{"compound": "AgAu3K3", "space_group": "Cmcm", "method": "r²SCAN", "ratio of the second-greatest to the greatest of the three principal plasma energies": 0.66, "share of sunlight that a flat surface absorbs [%]": 52, "plasmonic quality −ε1/ε2 at 1064 nm": 0.78, "reflectance at 1064 nm [%]": 56, "contrast of the reflectance between polarisations at 1064 nm [points]": 53}
{"compound": "Ge2As3P", "space_group": "Pmm2", "system": "(001) surface", "method": "r²SCAN", "surface energy [J/m²]": 0.1}